DFT results

Task: estimate the DFT-PBE result for MnIr3 in P6_3/mmc, hexagonal (remark: not the ground state).
Answer: computed band gap 0.0 eV

Q: What does PBEsol+D3 give for SiO2 in C2/c, monoclinic?
A: The computed band gap is 5.6 eV.
Experimentally, SiO2 (quartz, P3121) has a band gap of 9.0 eV (approximate).

Task: estimate the HSE06@PBE result for SnSiC2 in P3m1 (P3m1 order with 25% unlike pairs).
Answer: computed band gap 2.1 eV

Q: What does HSE06@PBE give for HgZnS2 in P63mc (at 4.5 GPa)?
A: The computed band gap is 1.5 eV.

Task: estimate the AM05 result for Pb3ZrSn2O9 in P4mm, tetragonal.
Answer: computed band gap 1.9 eV

Task: estimate the DFT-PBEsol result for a two-dimensional structure of InGaS2 (lattice parameters set to InGaSe2 values).
Answer: computed band gap 1.2 eV

Task: estimate the DFT-PBE result for SnSi3Ge4 in Cm, monoclinic (under biaxial strain of -0.8% in the (001) plane).
Answer: computed band gap 0.0 eV

Task: estimate the GLLB-SC result for As2S3 in P-1.
Answer: computed band gap 2.7 eV
Experiment gives As2S3 (orpiment, P21/c) a band gap of 2.6 eV (approximate).